crystal  space group  case  functional  remark  result
Mo₂N(001) slab (β phase, Mo/N termination) with MoF₃ adsorbed  -  -  detailed balance with unit sticking on optB88-vdW//rev-vdW-DF2  the same calculation in rev-vdW-DF2 missed its lab check on binding energies  log10 of the rate constant for desorption in s⁻¹ at 200 °C -30.8; log10 of the rate constant for desorption in s⁻¹ at 300 °C -22.2; log10 of the rate constant for desorption in s⁻¹ at 400 °C -16.2
the gas-phase dissociative electron attachment e⁻ + GaH(NH3) → Ga(NH3) + H⁻  -  -  r²SCAN-D4//ωB97X-D3(BJ)  not checked against measurements  thermodynamic energy threshold E_thr at 0 K 2.10 eV
substitutional Br at the Ir site 0.6 Å below the Si-terminated IrSi(011) surface  -  axes b < a < c, Br relaxes off the site  r²SCAN+rVV10 on rescaled rev-vdW-DF2 geometries  the same calculation in rev-vdW-DF2 missed its lab check on pure metals; metastable, as the impurity lies lower away from the site; reference state: a whole plane shifted sideways, so it may depend on the slab's size; reference state: metastable, as a structure with a displaced host atom lies lower  E_segr from a like site at 3.5 Å depth to this site (negative if exothermic) -4.28 eV
otherwise clean GaN(101̄0) surface  -  reaction N2H4(g) + H* → N2H3* + H2(g) (exchange with a surface group; the molecule's H atom bonds to the surface group's H atom, and the rest of the molecule stays on the surface) at a surface Ga atom, 1.32 nm² cell  r²SCAN+rVV10  not checked against measurements; the barrier may be largely the molecule's release from another site  activation energy from the adsorbed state 2.14 eV; transition-state energy relative to the separated reactants -0.06 eV; reverse reaction barrier relative to the adsorbed product state 1.31 eV
PtAl₂  Fm3̄m  chlorine trapped by the platinum vacancy, Cl next to 8 Al  DFT-r2SCAN  -  shortest chlorine-aluminum distance 2.87 Å; off-center displacement of Cl from the vacancy at the nearest ideal Pt site 0.00 Å
bare TiN(100) surface  -  reaction Ru(PhEt)(Et-chd) → Ru(PhEt)* + Et-chd* (Ru(PhEt)(Et-chd) = (1-ethyl-1,4-cyclohexadiene)(ethylbenzene)ruthenium) at a full inhibitor layer of acetic acid (bound by AcOH → C2H3O2* + ½ H2; 5.6 per nm²), less one molecule per cell,, 1.78 nm² cell, gas at 10 Pa  transition-state theory on rev-vdW-DF2//r²SCAN+rVV10  not checked against measurements; a by-product's leaving isn't counted; a spectator ligand has slipped on or left its metal; from a constrained structure, not a true saddle; with estimated vibrations  lg(r_net / s⁻¹) per site, competing pathways excluded, T = 150 °C -32.6; lg(r_net / s⁻¹) per site, competing pathways excluded, T = 250 °C -26.6; lg(r_net / s⁻¹) per site, competing pathways excluded, T = 350 °C -22.5
gas-phase reaction GaMe(OH)2 → Ga(OH)2 + Me  -  -  ωB97M-V//PBE0-D3(BJ)  not checked against measurements  BDE at 298 K 318.2 kJ mol⁻¹; free energy change ΔG for the reaction at 298 K, 1 bar 275 kJ mol⁻¹; free energy change ΔG for the reaction at 500 K, 1 bar 244 kJ mol⁻¹; free energy change ΔG for the reaction at 700 K, 1 bar 213 kJ mol⁻¹
In-Ga-Zn oxide (amorphous, 4:1:1 metal atomic ratio)  -  O atom (bonded to 2 In and 1 Zn; 3.87 Å from the defect) at an O vacancy (charge 0; the missing O was bonded to 2 In, 1 Ga and 1 Zn; nearest metals Ga at 1.3 Å, In at 2.0 Å, In at 2.4 Å, Zn at 2.5 Å and In at 3.5 Å)  HSE06 on r²SCAN geometries  such values missed their lab check; a learned potential made the glass; the sign means little, as η is near 1  ¹⁷O quadrupole coupling constant (C_Q) 4.81 MHz
tetragonal perovskite BaTiO₃  -  point defect La_Ti  DFT-HSE06  the perfect host is probably unstable at 0 K; not checked against measurements  zero-phonon transition energy for electron capture by the q = 0 defect 3.02 eV; Franck-Condon shift dFC for capture of an electron by a center of charge 0 1.28 eV; mean phonon energy of the q → q − 1 electron-capture transition with q = 0 56 meV; lower limit of the Huang-Rhys parameter for electron capture at q = 0 23.0; classical energy barrier to non-radiative electron capture by the defect in charge state 0 0.59 eV; luminescence band maximum for radiative capture of an electron by the defect with charge 0 1.74 eV
gaseous BH2(NEt2)⁺  -  doublet, cation of: (diethylamino)borane  ωB97X-D3(BJ)  -  Hirshfeld charge on B 0.29 e; Hirshfeld charge on each terminal H atom bonded to the central B -0.01 e; total Hirshfeld charge of the N(C2H5)2 fragment 0.73 e; Hirshfeld spin on B 0.08; Hirshfeld Nα − Nβ for each terminal H on the central B 0.02; Hirshfeld spin population of the diethylamido group 0.88
CH₃CH₂CH₂CH₃(a) → CH₃CH₂CH₂CH₂(a) + H(a) on the Ni(111) facet  -  -  harmonic transition-state theory on optB88-vdW//rev-vdW-DF2  the same calculation in rev-vdW-DF2 missed its lab check on barriers  log10 of the forward rate constant in s⁻¹ at 200 °C 4.2; log10 of the forward rate constant in s⁻¹ at 300 °C 5.5; log10 of the forward rate constant in s⁻¹ at 400 °C 6.5; log10 of the reverse rate constant in s⁻¹ at 300 °C, per site at unit coverages 8.3; log10 of the reactive sticking probability at 300 °C -5.1
diamond cubic Si  -  point defect Scᵢ, net spin 0 μB at charge +3 and 1 μB at charge +2  DD-r²SCAN  -  (3+/2+) level relative to the valence band maximum 0.07 eV; (3+/2+) level's depth below the conduction band minimum 1.08 eV
Ni₃Si  Pm3̄m  off-center N_Si  RPBE + defect scattering theory  not checked against measurements; another form has nearly the same energy  dilute-limit defect resistivity per at.% 59.1 μΩ cm per at.%
MgO  Fm-3m  F on O's site next to a vacancy of Mg, in its lowest form at each charge  DD-r²SCAN  not checked against measurements  V_rel (q = -1, EF = VBM) 2.4 Å^3; ΔV_rel (q = -1, EF = EC) -8.0 Å^3; (dE_f/dε_∥)_min over orientations, (001) biaxial strain, tension positive, q = -1, EF = E_VBM -62 meV/%; (dE_f/dε_∥)_max over orientations, (001) biaxial strain, tension positive, q = -1, EF = E_VBM -25 meV/%; minimum ∂E_form/∂ε over orientations, uniaxial tension along [110] with lateral relaxation, charge state -1, Fermi level at Ev -29 meV/%; max ∂E_form/∂ε for [110] uniaxial stress, tension positive, maximum taken over orientations, charge state q = -1, εF = VBM -12 meV/%
aqueous conversion of C4H5O4⁻ (singlet, protonated at carboxyl O) to C4H5O4⁻ (singlet, closed by a hydrogen bond from an acidic OH to another of its oxygens, protonated at carboxyl O)  -  ligand, in any protonation state: succinate  PBE0-D3(BJ)/SMD//B3LYP-D4 with no outer waters  not checked against measurements  standard Gibbs energy change at 25 °C -24.5 kJ mol⁻¹
thermal ALD, film: MoSi₂, starting surface: tetragonal MoSi₂(112), Si-terminated, pulse sequence: MoO₂Br₂, SiH₂I₂  -  doses: 10 Pa for 2 s then 100 Pa for 10 s, with 5 s purges  a mean-field microkinetic model on RPBE//rev-vdW-DF2 (worse than guessing on published processes)  this model missed its lab check; some by-products' volatility is assumed; saturation is unsure, as dense layers rebuild the surface; no growth of MoSi2, with solid SiO2 favoured; that may be false, as this functional puts deposition too far uphill; not yet steady  net per-cycle Mo growth at 100 °C 0.011 atoms/nm²; net per-cycle Si growth at 100 °C -0.0066 atoms/nm²; net per-cycle Mo growth at 200 °C 0.00 atoms/nm²; net per-cycle Si growth at 200 °C 0.00 atoms/nm²; net per-cycle Mo growth at 300 °C 0.00 atoms/nm²; net per-cycle Si growth at 300 °C 0.00 atoms/nm²